With transition-state theory on RPBE//r2SCAN+rVV10, we obtain for the reaction C2H5* → H* + C2H4(g) (β-hydride elimination; the group's β H atom goes to a surface As atom that is bonded to its site) at two bonded surface atoms (Ga-C2H5 and bare As) on otherwise clean GaAs(110) surface (lateral cell area of 1.35 nm²) (remark: not checked against measurements) a log10[k(400 °C)/s⁻¹] of 1.5, a log10[k(550 °C)/s⁻¹] of 3.6 and a log10[k(700 °C)/s⁻¹] of 5.0.
Calculations on an unsupported 8-cation-layer (101) slab cleaved from ferroelectric o-Hf0.5Zr0.5O2 (Pca21) (P ∥ c, alternating Hf/Zr planes, ε_biaxial = +1.5%, clean) with HSE06 on r2SCAN+rVV10 geometries (remark: not checked against measurements; includes the effect of the field from its faces' net charge; it may have no barrier to the lower form; only metastable) yield a slab excess energy over the equally strained bulk, divided by the combined area of both faces of 1.694 J/m² and a ΔE vs. unstrained bulk m-phase (P21/c) of 584.7 meV per cation.
Calculations on the aqueous cleavage of the Ge-Si bond of Ge(SiH3)(OH)2-SiH3 (a cluster model of SiGe) by acid hydrolysis with H3O⁺ (3 further explicit waters, etchant at 1 mol/L, direct path with no adduct) with ωB97M-V/C-PCM//B3LYP-D4 (remark: this method missed its lab check; probably too high, as the hydronium must stay beside the bond) yield a free energy of the pre-reaction complex with respect to the isolated reactants at 25 °C of 19.2 kJ mol⁻¹, a G_rel of the TS (Ge–O formation + Ge–Si scission + 3 H transfers, 25 °C, zero at isolated reactants) of 207.1 kJ mol⁻¹ and a G(product complex) − G(separated reactants) at 25 °C of 5.4 kJ mol⁻¹.
Calculations on HfCl4 adsorbed on a full inhibitor layer of benzenethiol (bound by PhSH + OH* → C6H5S* + H2O; 4.2 per nm²) on non-crystalline HfO2 with 6.7 surface OH groups per square nanometer (slab cell with a surface area of 1.19 nm²) with transition-state theory on optB88-vdW//r2SCAN+rVV10 (remark: not checked against measurements; one patch of a glass that a learned potential made; with estimated vibrations) yield a 150 °C rate constant for desorption as the intact molecule, as log10(k/s⁻¹) of 12.7.
With r2SCAN ΔSCF, we obtain for an O atom (neighbours Zn at 2.00 Å (which has 4 O), Zn at 2.04 Å (4 O), Zn at 2.05 Å (4 O), In at 2.11 Å (4 O)) in amorphous In-Ga-Zn oxide (In:Ga:Zn = 4:2:3) (defect-free, quenched sample 4) (remark: not checked against measurements; a learned potential made the glass) an O 1s core-level shift (CLS) from the mean O binding energy in the pristine film of 0.21 eV.
With PBEsol ΔSCF on r2SCAN geometries, we obtain for Bi on Si's site next to S on Si's site in diamond cubic Si in Fd-3m (charge +1, atom: S with 3 Si at 2.30 Å, part of the defect) (remark: such values missed their lab check, which had only other elements; one k-point can split like atoms by about 0.3 eV; less sure, as charge may have moved towards the hole) a S 2p XPS chemical shift vs. S on the Si site (q = 0) of 0.14 eV.
Calculations on a Ga atom (bonded to 4 O at 1.81 to 1.94 Å) in amorphous phase of In-Ga-Zn-O with 1:4:1 cation stoichiometry (quenched structure 2, no defects) with DFT-r2SCAN (remark: such values missed their lab check; a learned potential made the glass) yield a ⁷¹Ga NMR quadrupolar coupling parameter C_Q of -27.5 MHz and a η_Q of 0.52.
Calculations on the reaction Mo(PF3)3* → Mo(PF3)2* + PF3* on Si-terminated Mo3Si(110) with harmonic transition-state theory on r2SCAN+rVV10//rev-vdW-DF2 (remark: the same calculation in rev-vdW-DF2 missed its lab check on barriers) yield a 200 °C forward rate constant, log10(k/s⁻¹) of -1.6, a 300 °C forward rate constant, log10(k/s⁻¹) of 1.1, a 400 °C forward rate constant, log10(k/s⁻¹) of 3.1 and a log10 k_b (s⁻¹ per site, unit coverages) at 300 °C of 2.6.